DFT results

According to r²SCAN+rVV10, TiHg (P4/nmm, #129) has a calculated density of 11.04 g/cm3, a cohesive energy per atom of 2.90 eV/atom and a Fermi-level density of states of 0.69 per eV per atom.
According to DFT-r2SCAN, Si: the Si(001) surface with 2 Br and 2 Si added, structure 284c95 has an energy relative to the starting structure of -2.18 eV.
According to DFT-r2SCAN, CsAlSiO4 (P63, #173) has an enthalpy of formation of -3.02 eV/atom.
According to DFT-r2SCAN, ThMg (Pm-3m) has a calculated density of 7.46 g/cm3, a cohesive energy per atom of 3.73 eV/atom and a Fermi-level density of states of 0.706 per eV per atom.
At the DFT-r2SCAN level, YRuSi (Pnma, #62) shows a calculated energy gap of 0.00 eV.
According to r²SCAN+rVV10, AlHF2 (Cc, #9) has a calculated density of 2.78 g/cm3, a decomposition energy (negative if stable) of 36 meV per atom and a cohesive energy per atom of 4.56 eV/atom.
At the r²SCAN+rVV10 level, B4O5S (P21/m, #11) shows a calculated density of 2.12 g/cm3, a decomposition energy (negative if stable) of 46 meV per atom and a cohesive energy per atom of 6.44 eV/atom.
At the DFT-r2SCAN level, Gd5P7 (C2/m, #12) shows a V/N of 22.2 Å^3/atom.
At the PBEsol level, the junction formed by annealing 20 nm of Si containing 5×10¹⁹ cm⁻³ P over a background doping of 1×10¹⁷ cm⁻³ In for 0.05 s at 1200 °C shows a junction movement during drive-in of 7.53 nm, a Rsh of 851 Ω/sq, a dopant roll-off at the junction of 1.53 nm/decade and an active dopant concentration at zero depth of 5.00 10¹⁹ cm⁻³.
According to DFT-PBE, Hf3Os (Pm-3m, #221) has a calculated density of 15.28 g/cm3, a decomposition energy (negative if stable) of 315 meV per atom, a cohesive energy per atom of 6.93 eV/atom and a Fermi-level density of states of 1.34 per eV per atom.
According to PBEsol, AlN: AlN with 1 C and 3 O added, and 1 Al and 2 N removed, in charge state −1, structure 72b102 has an energy relative to the starting structure of -1.38 eV.
At the DFT-r2SCAN level, Mg3Au (11-23) (P63/mmc, #194) shows a γ_surf of 1.00 J/m2.